DFT results

| formula | case | method | remark | O K-edge XANES peak height (absolute cross section, peak 1 of 5) [Mb] | cross section at the 2nd of 5 maxima in the O K-edge NEXAFS [Mb] | O K-edge absorption cross section at the 3rd of 5 peaks [Mb] | photoabsorption cross-section σ at O K-edge peak 4 of 5 [Mb] | photoabsorption cross-section σ at O K-edge peak 5 of 5 [Mb] |
|---|---|---|---|---|---|---|---|---|
| amorphous InGaZnO4 (cooled at 3 K/ps) | O atom (neighbours Zn at 1.99 Å (which has 4 O), In at 2.04 Å (4 O), In at 2.10 Å (5 O); 2.31 Å from the defect) at an O vacancy (charge +2; the missing O was bonded to 2 In, 1 Ga and 1 Zn; nearest metals In at 2.3 Å, Zn at 2.4 Å, In at 2.4 Å, Ga at 2.7 Å and Zn at 3.2 Å), 1 eV broadening, energy scale calibrated to ZnO's measured peak | LAK with a full core hole on r2SCAN geometries | not checked against measurements; a learned potential made the glass | 0.30 | 1.02 | 0.79 | 0.40 | 0.37 |